Calculated properties

1. monoclinic BeZnCd4Te6 (Cm, #8): r2SCAN mean first-shell distance at the Te site 2.711 Å